Task: estimate the r²SCAN result for Li₂InAsS₄ (Imma).
Answer: m*_h,a 0.47 m₀, m*_h,∥c 0.82 m₀ and b-axis hole effective mass 0.88 m₀

Task: estimate the r²SCAN result for Cu2OCl2 (Fddd).
Answer: m*_h,∥c 3.7 m₀, b-axis hole effective mass 4.8 m₀ and m*_h,a 11 m₀

Task: estimate the r²SCAN result for InBO₂ (P4₁).
Answer: valence-band hole effective mass within the ab plane 11 m₀ and m*_h,∥c 2.2 m₀

Q: What does r2SCAN+rVV10 give for LiGaCl4 (I-4)?
A: The valence-band hole effective mass within the ab plane is 9.3 m₀ and the m*_h,∥c is 6.9 m₀.

Task: estimate the r2SCAN+U result for BiFeO3 (Pm).
Answer: m*_h,a 0.80 m₀, b-axis hole effective mass 1.3 m₀ and effective mass of holes along c* 5.8 m₀

Task: estimate the r²SCAN result for BaSrCaWO6 (P222).
Answer: b-axis hole effective mass 3.0 m₀, m*_h,a 3.2 m₀ and m*_h,∥c 6.0 m₀

Task: estimate the r2SCAN+rVV10 result for MgCdTe2 (R3m).
Answer: valence-band hole effective mass within the ab plane 0.51 m₀ and m*_h,∥c 2.1 m₀

Q: What does r2SCAN+rVV10 give for Rb₂AcNpSe₄ (P2/m)?
A: The b-axis hole effective mass is 0.31 m₀, the m_h* (4° from a*) is 4.2 m₀ and the hole mass 4° off the c-axis is 15 m₀.